First-principles data

At the DFT-PBE level, the (101) surface of Ta2Si [I4/mcm] (3.9 Å film) shows an electron work function of 4.24 eV. According to DFT-PBEsol, rhombohedral GaAlN2 (11-20) [R-3m, No. 166] (film thickness 5.8 Å) has an electron work function of 4.75 eV. According to DFT-PBE, a neutral S vacancy (site 2 of 3) in a sheet of ZrSSe (24-atom cell) has an electron work function of 4.94 eV. According to DFT-PBEsol, hexagonal KMo3Te3 (0001) [P6_3/m, No. 176] (film thickness 6.8 Å) has an electron work function of 4.19 eV. According to DFT-r2SCAN, the (0001) surface of Mo3InSe3 [P63/m] (4.5 Å film) has an electron work function of 4.62 eV. According to DFT-PBE, the (111) surface of PtCu3 [Pm-3m] (4.3 Å film) has an electron work function of 5.05 eV. At the DFT-PBE level, mitrofanovite Pt3Te4 (10-11) [R-3m, No. 166] (film thickness 10.3 Å) shows an electron work function of 4.83 eV. At the DFT (LDA) level, hexagonal PbTi3 (0001) [P6_3/mmc, No. 194] (film thickness 9.4 Å) shows an electron work function of 4.51 eV.